Within HSE06, LaHgHfP3 in P21/m is found to have a density of states within about 0.4 eV of the Fermi energy of 0.155 states/eV per atom.
LaZnAl2Ge in Fmm2 was studied in PBEsol, where its density of states within about 0.4 eV of the Fermi energy equals 0.456 states/eV per atom and its largest normal-mode wavenumber at the simulation cell's Brillouin-zone center equals 311.1 cm^-1.